Simulation summary

crystal & case & theory & remark & result \\
\hline
MnBi$_2$S$_2$Te$_2$ & 2D sheet & PW91 & doubtful & electron affinity 3.89 eV \\
Nb2CS2 & sheet, +3% uniaxial strain along a shortest lattice vector, other dimensions held & DFT (LDA) & - & mean distance to the nearest neighbour 2.310 Å; height between the outermost atoms 5.552 Å; shortest distance from S to its first shell of neighbours 2.473 Å; longest distance from S to its first shell of neighbours 2.484 Å \\